{"formula": "In4AlGa3N7Sb", "sg": "Pm", "xc": "PET-MAD-S 1.6 (machine-learned potential)", "bulk modulus B [GPa]": 135}
{"formula": "ScCo3C", "sg": "Pm-3m", "xc": "DFT (PBEsol)", "bulk modulus B [GPa]": 235}
{"formula": "B2 AlRh", "case": "lattice parameters set to FeRh values", "xc": "MACE-MPA-0 (machine-learned potential)", "bulk modulus B [GPa]": 186}
{"formula": "Pd", "sg": "Fm-3m", "measured": "bulk modulus 187 GPa (fcc, 298 K, annealed)", "xc": "DFT (PBE)", "bulk modulus B [GPa]": 170}
{"formula": "Cu3Co2Ni", "sg": "P4/mmm", "xc": "EAM (force field)", "bulk modulus B [GPa]": 146}
{"formula": "Al8As7P", "sg": "Pmm2", "xc": "DFT (PBEsol)", "bulk modulus B [GPa]": 74}
{"formula": "Ge5Sn7", "sg": "P3m1", "xc": "PET-OMAD-S (machine-learned potential)", "bulk modulus B [GPa]": 46}
{"formula": "B3P2As", "sg": "Imm2", "xc": "rev-vdW-DF2", "bulk modulus B [GPa]": 150}
{"formula": "K2TaNbS6", "sg": "P4/mmm", "xc": "DFT (LDA)", "bulk modulus B [GPa]": 93}
{"formula": "RbPb2I5", "sg": "I4/mcm", "xc": "PET-MAD-S 1.6 (machine-learned potential)", "bulk modulus B [GPa]": 13}
{"formula": "Ti2VC3", "sg": "Immm", "xc": "PET-OMAD-S (machine-learned potential)", "bulk modulus B [GPa]": 245}
{"formula": "B1 ZrC", "measured": "bulk modulus 206 GPa (298 K)", "xc": "DFT (PBEsol)", "bulk modulus B [GPa]": 237}
{"formula": "RuPt3GeSi3", "sg": "Pm", "xc": "PET-OMat-S (machine-learned potential)", "bulk modulus B [GPa]": 177}
{"formula": "BiNbO4", "sg": "Cmmm", "xc": "MACE-MPA-0 (machine-learned potential)", "bulk modulus B [GPa]": 158}
{"formula": "GaAl4As5", "sg": "Cm", "xc": "GFN1-xTB (tight binding)", "bulk modulus B [GPa]": 65}
{"formula": "NbReMo2S8", "sg": "P-6m2", "xc": "rVV10", "bulk modulus B [GPa]": 53}
{"formula": "Zn5S3Te2", "sg": "R3m", "xc": "DFT (LDA)", "bulk modulus B [GPa]": 69}
{"formula": "InYN2", "sg": "R3m", "xc": "DFT (PBEsol)", "bulk modulus B [GPa]": 122}
{"formula": "In2GaAl3N6", "sg": "P31c", "xc": "PET-MAD-S 1.6+D3(BJ) (machine-learned potential)", "bulk modulus B [GPa]": 188}
{"formula": "MgAgCu", "sg": "Imma", "xc": "PET-OMAD-S (machine-learned potential)", "bulk modulus B [GPa]": 88}
{"formula": "AuIn2", "sg": "Fm-3m", "xc": "PET-OMat-S (machine-learned potential)", "bulk modulus B [GPa]": 49}
{"formula": "NaSbTe2", "sg": "R-3m", "xc": "DFT (PBE)", "bulk modulus B [GPa]": 28}
{"formula": "fcc Ru", "measured": "Ru (P63/mmc): bulk modulus 320.8 GPa (300 K)", "xc": "DFT (PBEsol)", "bulk modulus B [GPa]": 343}
{"formula": "Ta4CrC5", "sg": "R-3m", "xc": "SevenNet-l3i5 (machine-learned potential)", "bulk modulus B [GPa]": 285}